Simulation summary

compound & system & method & remark & forward reaction barrier from the adsorbed state [eV] & apparent barrier referenced to separated reactants [eV] & reverse activation barrier measured from the adsorbed final state [eV] & max(Ej − Ei) over all states i and later states j of the reaction path, including the desorbed state [eV] \\
\hline
α-cristobalite SiO₂(101) surface with a single-silanol density of 4.9 nm⁻² & reaction O-Cu(acac)* + H2 → O-CuH* + Hacac (co-reactant's ligand exchange; following O-H* + Cu(acac)2 → O-Cu(acac)* + Hacac; the grafted Cu is bonded to one O of the surface), 1.63 nm² simulation cell & r2SCAN+rVV10 & this method missed its lab check on barriers & 1.16 & 1.07 & 0.57 & 1.67 \\